According to LDA, rhombohedral ordered KO₃Br₀.₅Cl₀.₅ (R3m) has a transverse speed of sound in a polycrystal of 2.335 km/s and an elastic Debye temperature of 312.6 K.

According to PBEsol, rhombohedral Zr₃N₂ (R3̄c) has a density of states within about 0.2 eV of the Fermi level of 0.408 states/eV per atom.

According to PBE, a Sn-on-Sb substitution (Sn_Sb) in zinc-blende gallium(III) antimonide (1 in 16) has a lattice constant a of 6.217 Å, a mean distance from the doped site to its 4 nearest neighbours of 2.652 Å and a change in volume per atom of -0.070 %.

At the r2SCAN+SOC level, the (100) surface of SnGe (Fmmm) (5.5 Å film) (remark: doubtful: it includes the strain energy of another functional's geometry) shows a surface energy of 0.5 J/m².

According to r2SCAN, tetragonal LiAl₃ (I4/mmm) has a calculated band gap of 0.0 eV.

According to PBE, the (100) surface of WTiO4 (I-4m2) (5.9 Å film) has a mean distance to the nearest neighbour of 1.867 Å, a distance between the film's outermost nuclei of 5.963 Å and a shortest distance between two atoms of 1.715 Å.

According to LDA, the (001) surface plane of monoclinic Nb₃Mo₄ (C2/m) (7.1 Å film) has a density of states within about 0.2 eV of the Fermi level of 1.048 states/eV per atom.

At the PET-MAD-S 1.6 (machine-learned potential) level, monoclinic InGa₂Al₃P₅N (Cm) shows a longitudinal speed of sound in a polycrystal of 6.453 km/s, a transverse speed of sound in a polycrystal of 3.660 km/s and an elastic Debye temperature of 451.5 K.